Calculations on the Re_Ga defect in InGaZnO₄ (space group P2/m) (Ga and Zn ordered in rows, charge +3, spin 1/2, about Cs symmetry, nucleus: In with 6 O at 2.14 to 2.38 Å, 3.74 Å from the atom with the most spin) with DD-PBE0 on HSE06 geometries yield a CQ(¹¹⁵In) of 238 MHz and a net spin within the atom's Voronoi cell of 0.005 electrons.
With HSE06-D3(BJ)//r2SCAN+rVV10, we obtain for the reaction Ni(acac)* + Cl* + Hacac(g) → Ni(acac)2* + HCl(g) at a top Ni atom (originally bonded to 5 Cl) on NiCl₂ (101̄4) surface (1.44 nm² cell) (remark: not checked against measurements) a reaction energy of ligand uptake of 0.33 eV.